lithium tetrahydrogallate in I41/a was studied in DFT-HSE06, where its theoretical E_g equals 4.8 eV.

Within DFT-r2SCAN, MgHfH4 in R-3m is found to have a mass density of 6.65 g cm⁻³, an energy relative to competing phases of -1 meV atom⁻¹, a cohesive energy (E_coh) of 3.30 eV/atom and an electronic density of states at the Fermi level N(E_F) of 0.11 per eV per atom.

Within r2SCAN+rVV10, BaCdSe2 in P3m1 is found to have a volume of 33 Å^3/atom.

CsBe2Br3Cl2 in C2 was studied in r2SCAN+rVV10, where its ΔE_f equals -1.6 eV/atom.

Na2CaMgF6 in P21/c was studied in DFT-r2SCAN (remark: without LO-TO splitting), where its highest-frequency Γ mode without LO–TO splitting equals 472 cm^-1.

Within DFT-r2SCAN, Li4SrGe2O7 in Cc is found to have a hydrostatic piezoelectric strain constant of 1.2 pC/N, a max. piezoelectric shear coefficient d_shear of 21.7 pC/N and a largest squared coupling factor of the thickness-shear mode of 11.6 %.

Li2LuSbS4 in C2 was studied in r2SCAN with spin-orbit coupling, where its single-axis share of the spin texture at the conduction band minimum in r²SCAN equals 100 %, its CBM spin splitting (r2SCAN) equals 258 meV, its fraction of the valence-band-edge spin texture along a single axis (r2SCAN) equals 96 %, its r2SCAN spin splitting at the valence band maximum equals 71 meV and its coefficient of the k-linear term in the conduction-band-edge spin splitting calculated with r2SCAN equals 3.08 eV Å.

In2IBr in Fm-3m was studied in DFT-HSE06, where its theoretical E_g equals 1.2 eV.